Calculated properties

Q: What does GGA-PBEsol give for a neutral Ru vacancy (next to 8 Al, 1 Co and 5 Ru) in tetragonal NbRu$_{3}$Co$_{2}$Al$_{4}$ (space group #99) (supercell of 40 atoms)?
A: The average DOS within approximately ±0.4 eV of the Fermi level is 0.607 states/eV per atom.

Task: estimate the GGA-PBEsol result for a (100)-oriented tetragonal Ag$_{4}$Cu surface (space group #129) (7.1 Å thick layer).
Answer: average DOS within approximately ±0.2 eV of the Fermi level 0.297 states/eV per atom

Task: estimate the HSE result for an Al-on-Si substitution (site 2 of 2) in tetragonal CaZrMn$_{4}$Si$_{4}$ (space group #123) (sublattice concentration 1/16).
Answer: average DOS within approximately ±0.4 eV of the Fermi level 0.281 states/eV per atom, total magnetization of the cell 61.56 μB and maximum local spin moment 4.063 μB

Q: What does BLYP give for hexagonal Nb$_{3}$Te$_{4}$ (space group #176)?
A: The average DOS within approximately ±0.4 eV of the Fermi level is 0.476 states/eV per atom.